Calculations on Sr2TeBr2 (R-3m) (+2.25% uniaxial strain along [0001], other dimensions held) with rVV10 (remark: without LO-TO splitting) yield a highest Γ-point phonon frequency of 155 1/cm.
Calculations on HgIn4Sb4S (R3m) (-1% uniaxial strain along [1-100]) with CHGNet 0.3.0 (machine-learned potential) (remark: without LO-TO splitting) yield a highest Γ-point phonon frequency of 212 1/cm.